Calculated properties

compound; symmetry; case; method; remark; highest spin moment of any atom [μB]
Ba2RuAlO6; Fm-3m; -; v2-sregTM; not the ground state; 1.828
MnSe; Pmc21; on the lattice of MnS; DFT-PBEsol; -; 3.604